DFT results

Ni2Al2Ge (P-3m1); r2SCAN; volume per atom 13.5 Å3/atom
Pd₂Nb₃Hf₃ (Immm); r2SCAN; volume per atom 18.6 Å3/atom
CdPdNiIn (F-43m); SevenNet-l3i5 (machine-learned potential); volume per atom 16.8 Å3/atom
TaNbNi2 (P4/mmm); PBEsol; volume per atom 13.8 Å3/atom